First-principles data

Within optB88-vdW, a neutral Cu-on-In antisite in Pd$_4$Cu$_3$In$_2$ in C2/m (36-atom cell) is found to have a DOS within ~0.4 eV of E$_F$ of 0.380 states/eV per atom. Fe substituting for Rh in LiRhF6 in R-3 (1 in 4) was studied in r²SCAN (remark: doubtful: two programs disagree under PBEsol), where its substitution energy equals -2.16 eV. Ca$_2$ZnNSb in P4/mmm was studied in GGA-PBEsol, where its a-axis lattice constant equals 4.947 Å, its cell parameter along the c axis equals 4.000 Å, its ρ$_{calc}$ equals 4.772 g/cc, its mean nearest-neighbour (NN) spacing equals 2.425 Å and its avg. distance from Sb to its 12 NNs equals 3.287 Å. Within r²SCAN, Ta substituting for vanadium in MgVO$_3$ in Cmcm (1 in 6) is found to have an a-axis lattice constant of 5.303 Å, a lattice constant b of 10.14 Å, a cell parameter along the c axis of 5.248 Å, a mean distance between the dopant and the closest atom of 1.784 Å and a change in cell volume per atom of 1.756 %. Within r²SCAN, the (100) surface of TaNb2Mo3 in Cmm2 (9.6 Å film) is found to have a surface energy per unit area of 3.22 J m⁻². BaMgSi in Pnma was studied in GGA-PBEsol (remark: doubtful: the gap is so narrow that the bands may be crossed or inverted), where its theoretical band gap equals 0.05 eV. Within GGA-PBEsol, Ta$_2$Te$_2$Se in Pm is found to have a theoretical band gap of 0.00 eV. The (110) face of SbPS$_4$ (antimony thiophosphate) in C222$_1$ (10.9 Å film) was studied in HSE (remark: doubtful: the cells may differ in a second way, such as a distortion that only some of them made, so their differences needn't come from the stated change), where its theoretical band gap equals 2.99 eV. La$_4$PdSeSO in P$\bar{1}$ was studied in MACE-MPA-0 (machine-learned potential), where its bulk modulus B equals 69 GPa. ordered W$_{0.5}$Mo$_{0.5}$ in R3 was studied in GGA-PBEsol, where its DOS within ~0.4 eV of E$_F$ equals 0.549 states/eV per atom. Within r2SCAN+SOC, Ag$_2$Al(001) in C2/c (9.2 Å film) is found to have a DOS within ~0.2 eV of E$_F$ of 0.343 states/eV per atom. The (001) face of LiCdBO$_3$ (lithium cadmium borate) in P$\bar{1}$ (16.5 Å film) was studied in r²SCAN, where its CBM depth below vacuum equals 3.02 eV. Within GGA-PBEsol, MgGa$_2$S$_2$Te$_2$ in P1 is found to have a bulk modulus B of 33 GPa. Within r²SCAN, a neutral Zn vacancy (site 1 of 4) in Mg3CdZn4O8 in P3m1 (48-atom cell) (remark: doubtful: the moment doesn't fit the electron count, so bands are partly filled on this k-mesh) is found to have a net spin magnetisation per cell of 1.838 μ_B and a maximum site-projected spin moment of 0.352 μ_B. Within r2SCAN+SOC, the (11-20) surface of SrY2S3 in P-3m1 (7.9 Å film) is found to have a WF of 2.31 eV. The (100) surface of Ru2Rh3Pt4 in C2/m (10.9 Å film) was studied in r²SCAN, where its DOS within ~0.2 eV of E$_F$ equals 1.414 states/eV per atom. Within r²SCAN, Cu substituting for Ni in Y$_3$Pt$_2$Ni in P4/mmm (11.1% Cu) (remark: doubtful: the k-mesh, or the interpolation on it, may be too coarse) is found to have a DOS within ~0.4 eV of E$_F$ of 0.539 states/eV per atom. Neutral C at an interstitial site in Y$_8$GeAs$_3$Te$_3$ in R$\bar{3}$m (30-atom cell) was studied in DFT-LDA, where its DOS within ~0.4 eV of E$_F$ equals 0.345 states/eV per atom. Within GGA-PBEsol, neutral H at an interstitial site in ZrAl$_3$ (zirconium trialuminide) in C2/m (32-atom cell, Al-rich) (remark: doubtful: it relaxed to a cell whose proportions differ from the given one's by over 8%) is found to have a defect formation enthalpy ΔH$_f$ of 0.21 eV. Within BEEF-vdW, Ti$_3$MoC$_3$(001) in Cmcm (8.6 Å film) is found to have a DOS within ~0.2 eV of E$_F$ of 0.290 states/eV per atom. Within BEEF-vdW, a neutral Ni-on-Sn antisite (next to 7 Ni) in Ni$_7$Sn$_8$ in P2/m (30-atom cell) is found to have a DOS within ~0.4 eV of E$_F$ of 0.554 states/eV per atom. In$_3$AsSb$_2$ in C2/m was studied in HSE, where its DOS within ~0.4 eV of E$_F$ equals 0.302 states/eV per atom. A neutral Hf vacancy (site 2 of 3) in Hf5TiN6 in P2/m (24-atom cell) was studied in r²SCAN, where its DOS within ~0.4 eV of E$_F$ equals 0.287 states/eV per atom. Within vdW-DF-C09, a neutral Zn monovacancy (site 4 of 5) in ordered Cd$_{0.125}$Zn$_{0.875}$Se$_{0.25}$Te$_{0.75}$ in Pmm2 (32-atom cell, from the pure elements) (remark: doubtful: it includes the strain energy of another functional's geometry) is found to have a defect formation enthalpy ΔH$_f$ of 2.15 eV. Within HSE06+D3, a 2D sheet of Al$_2$Te$_5$ in C2/m (3 layers) is found to have a theoretical band gap of 1.62 eV. Within r²SCAN, Cs$_2$TcBr$_4$I$_2$(100) in I4/mmm (7.8 Å film) is found to have a WF of 5.55 eV. Within HSE, Pd$_2$PtGe$_2$(100) in Cmc2$_1$ (5.7 Å film) (remark: doubtful) is found to have a DOS within ~0.2 eV of E$_F$ of 0.393 states/eV per atom. Within GGA-PBEsol, BaPd$_2$Al$_5$(010) in Immm (7.3 Å film) is found to have a WF of 3.64 eV. RuSbAs(010) in P2$_1$/c (16.1 Å film) was studied in GGA-PBEsol, where its surface energy per unit area equals 1.43 J m⁻². Within HSE, MnSe$_2$O$_5$ in C2/c is found to have a theoretical width of the largest electronic gap close to E$_F$ of 3.746 eV, a theoretical occupied-unoccupied gap of 3.746 eV and a maximum site-projected spin moment of 4.458 μ_B. Within HSE, the neutral Cl self-interstitial in ordered Cs$_{0.25}$Rb$_{0.25}$K$_{0.5}$Cl in P2/m (32-atom cell) is found to have a theoretical width of the largest electronic gap close to E$_F$ of 3.692 eV, a theoretical occupied-unoccupied gap of 2.066 eV, a net spin magnetisation per cell of 1 μ_B and a maximum site-projected spin moment of 0.440 μ_B. Within SG4, Mg substituting for Ti in TiCuAl$_6$ in P4/mmm (1 in 4) is found to have a substitution energy of 1.39 eV.